Computed values

compound, system, theory, remark, nuclear quadrupole coupling constant C_Q of ¹⁷O [MHz], quadrupolar asymmetry parameter η_Q
amorphous form of InGaZnO₄, "O atom (bonded to 2 In and 1 Zn; to 2 In, 1 Ga and 1 Zn without the defect; 3.02 Å from the defect) at an O vacancy holding one H (charge -1; as H on metal; the missing O was bonded to 1 In, 2 Ga and 1 Zn; nearest metals Ga at 2.0 Å, Zn at 2.0 Å, Ga at 2.2 Å, In at 2.4 Å and Zn at 3.3 Å)", DFT (r2SCAN), "such values missed their lab check; a learned potential made the glass; it may ionize in a larger cell; metals trap two of the electrons, and in HSE06 such forms are almost never as stable as charge +1", 3.27, 0.68